First-principles data

Task: estimate the PBEsol+DMFT result for FePt2Ni [P4/mmm].
Answer: highest long-lived on-site d-electron moment in the paramagnetic (PM) phase 2.816 Bohr magnetons and instantaneous d-shell moment (maximum over sites) 2.980 Bohr magnetons